At the HSE06 level, a neutral Mo self-interstitial (Mo_i) in Mo1 S3 Te1 W1 (#160) (supercell size: 24 atoms) shows a calculated electronic gap between occupied and empty levels of 0.016 eV. At the LDA level, Co12 Hf2 Si7 (#174) shows a calculated electronic gap between occupied and empty levels of 0.000 eV.